DFT results

- N substituting for O in a stack of amorphous HfO2 sandwiched between TiN(001) electrodes, with 5.2 nm⁻² of excess O, 2.1 Å from the terminating plane of the electrode at interface 1, local bonding 1 Hf + 1 Ti, density per area 8.6×10¹³ cm⁻²: r2SCAN (remark: one site in one model; not checked against measurements) defect formation energy, EF set by the metal electrode, μ from the total energies of the N2 and O2 molecules 4.19 eV